First-principles data

We ran r2SCAN+D3(BJ) on ScHO2 (space group Cmc2_1, #36) and found that its minimum optical phonon frequency ω_min at the Γ point (imaginary modes negative) is 190.3 cm⁻¹.
We ran PBE+D3(BJ) on WMoS2Se2 (space group Cm) (+1.2% shear strain between [010] and [001]) and found that its total energy per atom referenced to zero strain is 0.709 meV per atom and its stress in shear is 1.028 GPa.
We ran PET-MAD-S 1.6 (machine-learned potential) on Ba2HfZrO6 (barium hafnium zirconium oxide) (space group P4/mmm, #123) ((110) biaxial strain, ε = -0.8%) and found that its mean atomic volume is 14.5 A^3/atom.
When a two-dimensional (2D) nanosheet of GeInSbSe4 is calculated with HSE06@PBE (remark: doubtful), the ionization potential (IP) is 5.49 eV.
We ran PET-MAD-S 1.6 (machine-learned potential) on Si5C3 (space group P-43m, #215) and found that its minimum optical phonon frequency ω_min at the Γ point (imaginary modes negative) is 275.1 cm⁻¹.
When Li2Zn2GaSb (lithium zinc gallium antimonide) (space group Pm, #6) (ε_biax = -3.6% in the (001) plane, all other strains zero) is calculated with r2SCAN+rVV10, the density of states within about 0.4 eV of the Fermi energy is 0.135 states/eV per atom.
We ran LDA on LuYO3 (lutetium yttrium oxide) (space group P3m1, #156) (lattice fixed to that of LaYO3) and found that its calculated Eg is 3.51 eV.
When HfZrTi2S8 (hafnium zirconium titanium sulfide) (space group P2/m, #10) is calculated with HSEsol, the calculated minimum direct band gap is 1.039 eV.
When Mn2AlSb (manganese aluminum antimonide) (space group P2_1, #4) (under uniaxial strain of +2% in the [001] direction, other dimensions fixed) is calculated with GGA-PBEsol, the calculated Eg is 0.00 eV.
We ran PET-OMAD-S (machine-learned potential) on the Co-Ti-Sn compound CoTiSn (space group P6_3/mmc, #194) ((10-10) biaxial strain, ε = +1.5%) and found that its total energy per atom referenced to zero strain is 3.431 meV per atom and its half-trace of the in-plane stress tensor (compression negative) is 2.260 GPa.
When CoZnCr4O8 (cobalt zinc chromium oxide) (space group F-43m, #216) is calculated with r²SCAN, the formation energy is -2.19 eV/atom.
When Zr3Si5C8 (space group P-4, #81) (ε_biax = +1.5% in the (100) plane, all other strains zero) is calculated with LDA, the directional harmonic mean hole mass ⟨1/mh*⟩⁻¹ is 0.726 m_0, the total energy per atom referenced to zero strain is 6.309 meV per atom and the half-trace of the in-plane stress tensor (compression negative) is 5.807 GPa.
When TaSiC2 (space group P3m1) is calculated with SevenNet-0 (machine-learned potential), the formation energy is -0.16 eV/atom.
We ran PET-OMat-S (machine-learned potential) on Hf2Ti2AlN3 (hafnium titanium aluminum nitride) (space group P-3m1, #164) (external pressure of 8 GPa) and found that its mean atomic volume is 12.1 A^3/atom.
We ran PET-OMAD-S (machine-learned potential) on wurtzite ZnSe (-0.5% axial strain in the [0001] direction) and found that its total energy per atom referenced to zero strain is 0.172 meV per atom and its uniaxial stress (tension positive) is -0.508 GPa.
We ran LDA on CoAgGe2 (cobalt silver germanide) (space group Pmn2_1, #31) (external pressure of 4.5 GPa) and found that its density of states within about 0.2 eV of the Fermi energy is 0.377 states/eV per atom.
We ran CHGNet 0.3.0 (machine-learned potential) on ZnB2CSi (space group Pmn2_1, #31) (+1.2% axial strain in the [100] direction) (remark: doubtful: it relaxed to a cell whose proportions differ from the given one's by over 8%) and found that its total energy per atom referenced to zero strain is 0.938 meV per atom and its uniaxial stress (tension positive) is 2.143 GPa.
We ran SevenNet-l3i5 (machine-learned potential) on Cu2InScO4 (copper indium scandium oxide) (space group P-3m1, #164) and found that its Voigt–Reuss–Hill shear modulus is 37.79 GPa, its Hill-averaged Young's modulus is 103.1 GPa, its elastic tensor component C11 is 162.9 GPa, its elastic tensor component C12 is 71.81 GPa, its elastic tensor component C13 is 99.63 GPa and its elastic tensor component C33 is 353.6 GPa.
When SrNbO2Te (space group P4/mmm, #123) is calculated with MACE-MPA-0 (machine-learned potential), the formation energy is -1.82 eV/atom.
We ran PET-MAD-S 1.6+D3(BJ) (machine-learned potential) on PbSiP2 (space group R3m) (remark: without LO-TO splitting) and found that its ω_max(Γ) is 517 cm⁻¹.
We ran rVV10 on GeSc2Te4 (space group R3m, #160) and found that its mean atomic volume is 30.2 A^3/atom.
When Sc3Si6N11 (space group P4bm, #100) is calculated with PET-MAD-S 1.6 (machine-learned potential), the mean atomic volume is 11.3 A^3/atom.
When CuPt-ordered In0.5Ga0.5Sb (space group R3m, #160) is calculated with CHGNet 0.3.0 (machine-learned potential), the mean atomic volume is 33.1 A^3/atom.
We ran SevenNet-0 (machine-learned potential) on La2NiIn5Ga5 (space group I-4m2) (-1.6% biaxial strain in the (001) plane) and found that its total energy per atom referenced to zero strain is 2.234 meV per atom and its half-trace of the in-plane stress tensor (compression negative) is -0.913 GPa.